r2SCAN+rVV10 predicts that monoclinic Rb2U2HfTe6 (space group C2/m) has a magnetic moment per atom of 0.55 μB per atom.
r2SCAN meta-GGA predicts that YSc5 (space group P-62m) has a magnetic moment per atom of 0.68 μB per atom.
r2SCAN meta-GGA gives orthorhombic EuYNi2Ge4 (space group Amm2) a magnetic moment per atom of 0.00 μB per atom.
r2SCAN meta-GGA predicts that cubic TiCoPtIn (space group F-43m) has a magnetic moment per atom of 0.49 μB per atom.
r2SCAN meta-GGA predicts that monoclinic Ce4N2Se3 (space group C2/c) has a magnetic moment per atom of 0.44 μB per atom.
r2SCAN meta-GGA gives fluorite NpO2 a magnetic moment per atom of 1.00 μB per atom.
r2SCAN+rVV10 predicts that Pa6CBr15 (space group Im-3m) has a magnetic moment per atom of 0.14 μB per atom.
r2SCAN+U predicts that trirutile LiNiFeF6 (space group P42nm) has a magnetic moment per atom of 0.33 μB per atom.
r2SCAN+rVV10 gives triclinic C9H12Br2CuN4O3 (space group P-1) a magnetic moment per atom of 0.00 μB per atom.
r2SCAN meta-GGA predicts that MgNiRh2 (space group P4/mmm) has a magnetic moment per atom of 0.00 μB per atom.
r2SCAN+U gives monoclinic Ba2CaCuNi2F14 (space group C2/c) a magnetic moment per atom of 0.00 μB per atom.
r2SCAN meta-GGA predicts that FeCo4Ge (space group C2/m) has a magnetic moment per atom of 1.61 μB per atom.
r2SCAN+rVV10 gives monoclinic Tl2SrPuCl8 (space group P2/m) a magnetic moment per atom of 0.00 μB per atom.
r2SCAN+rVV10 gives monoclinic La6NiCl11 (space group C2/m) a magnetic moment per atom of 0.06 μB per atom.
r2SCAN meta-GGA predicts that SrLaN2 (space group C2/m) has a magnetic moment per atom of 0.00 μB per atom.
r2SCAN meta-GGA predicts that Nb4Mo3Mn (space group P4/mmm) has a magnetic moment per atom of 0.00 μB per atom.
r2SCAN+U predicts that monoclinic BaCuBe2F8 (space group C2/m) has a magnetic moment per atom of 0.08 μB per atom.
r2SCAN meta-GGA gives tetragonal Ba5Si2Te (space group I4/mcm) a magnetic moment per atom of 0.16 μB per atom.
r2SCAN meta-GGA predicts that Sr2Rh3Sb4 (space group Fmmm) has a magnetic moment per atom of 0.08 μB per atom.
r2SCAN meta-GGA gives rhombohedral La4AlSi (space group R3m) a magnetic moment per atom of 0.00 μB per atom.
r2SCAN+U gives tetragonal YMg30MnO32 (space group P4/mmm) a magnetic moment per atom of 0.07 μB per atom.
r2SCAN meta-GGA gives tetragonal Zr4FeZn3 (space group P4/mmm) a magnetic moment per atom of 0.00 μB per atom.
r2SCAN+rVV10 predicts that orthorhombic CaAgUSe4 (space group Imma) has a magnetic moment per atom of 0.00 μB per atom.
r2SCAN+U predicts that Rb2MnU3O12 (space group R-3m) has a magnetic moment per atom of 0.00 μB per atom.
r2SCAN+U gives orthorhombic CsPuRuO6 (space group Imma) a magnetic moment per atom of 0.22 μB per atom.
r2SCAN+U predicts that CaMn2O2(PO4)2 (space group Fddd) has a magnetic moment per atom of 0.00 μB per atom.
r2SCAN+rVV10 predicts that Tl3NpSb3S8 (space group R-3m) has a magnetic moment per atom of 0.00 μB per atom.
r2SCAN meta-GGA gives monoclinic Sc2Fe2Ga2C (space group C2/m) a magnetic moment per atom of 0.00 μB per atom.
r2SCAN meta-GGA predicts that PbGd2O2 (space group I4/mmm) has a magnetic moment per atom of 0.00 μB per atom.
r2SCAN meta-GGA gives trigonal Cr2C (space group P-3m1) a magnetic moment per atom of 0.00 μB per atom.
r2SCAN+rVV10 predicts that orthorhombic Sr3CrP3 (space group Cmce) has a magnetic moment per atom of 0.43 μB per atom.
r2SCAN meta-GGA predicts that monoclinic Fe2Sb3Te (space group Pm) has a magnetic moment per atom of 0.01 μB per atom.